Simulation summary

r2SCAN+rVV10 predicts that single Al atom on S-deficient freestanding monolayer 1T-SnS2, with a closest pair of S atoms removed from the top and bottom surfaces (adsorption minimum, periodically repeated 46-atom sheet) (remark: the spin state depends on the k-mesh) has a highest occupied level relative to vacuum on the atom side of -5.32 eV and a lowest unoccupied level relative to vacuum on the atom side of -5.19 eV.
CCSD(T)//ωB97X-D3(BJ) gives the gas-phase dissociative electron attachment e⁻ + TiMeCl3 → TiMeCl2 + Cl⁻ (remark: not checked against measurements; some of this molecule's thresholds have a large triples correction) a 0 K thermochemical limit for the reaction of 0.81 eV.
r2SCAN+rVV10 gives the band of the O-H stretch of OH bonded to Si (3 modes per cell) at the reacting site before the step O-H* + HfCl4 → O-HfCl3* + HCl on Si(100)-(2×1) with 0.5 ML OH and 0.5 ML H (one of each on every dimer, OH all on one side of the row) (in-plane cell area of 1.2 nm²) (remark: not checked against measurements; this method's intensities are noisy on Si and Ge, and weak ones by twofold or more) an IIR per cell (E ⊥ surface) of 60 km/mol.
r2SCAN-D4//ωB97X-D3(BJ) predicts that the gas-phase DEA channel Ru(CO)4(thf) + e⁻ → Ru(CO)4⁻ + THF (thf: tetrahydrofuran) (remark: not checked against measurements) has a 0 K thermochemical limit for the reaction of -1.42 eV.
rev-vdW-DF2 gives the splitting of surface-bound NH into adsorbed hydrogen and nitrogen atoms on Mo(111) a breaking N-H bond distance at the TS of 1.36 Å, an absolute value of the transition-state imaginary frequency, frozen slab of 1301 1/cm, a transition-state net Bader charge of the adsorbate of -1.24 e and an E_ZPE(TS) − E_ZPE(IS) of -0.18 eV.
optB88-vdW//rev-vdW-DF2 predicts that the dissociation of adsorbed CH3CH(CH3)NCH2 into adsorbed CH3CH(CH3)NCH and H on the Ni/Si-terminated NiSi(111) surface (remark: the same calculation in rev-vdW-DF2 missed its lab check) has an activation energy (Ea) relative to the adsorbed reactant state of 0.81 eV and a transition-state energy referenced to the vapour-phase reactant of -1.70 eV.
rev-vdW-DF2//r2SCAN+rVV10 predicts that the reaction tBuCOOH → O2CtBu* + H* (by O-H scission, opening one of the surface's Si-O bonds; tBuCOOH = pivalic acid) on a-SiO2 with a surface OH coverage of 4.1 per nm² (A = 1.45 nm² per cell) (remark: r2SCAN+rVV10 missed its lab check on barriers; one patch of a glass that a learned potential made; the slab has a lower form) has an activation energy Ea referenced to the adsorbed state of 1.47 eV and a ΔE‡ relative to the separated reactants of 0.23 eV.
RPBE gives Ag at the Cu/α-Al2O3 coincidence phase boundary, (111) plane of Cu against the Al-terminated (0001) plane of α-Al2O3 (area per solute 0.72 nm², supercell with 13:4 surface cells, rotation angle 13.9°, in-plane strains in Al2O3 of -4.2% and -4.2%) (remark: the same calculation in r2SCAN missed its lab check; an idealized interface, with no sites tried inside the Al2O3; the cell's two interfaces act on each other across the thin layer; the fracture surfaces are metastable) a change in ideal work of separation per segregant atom, Rice-Wang thermodynamic model, segregant on the Cu fracture surface (negative if embrittling) of -0.34 eV.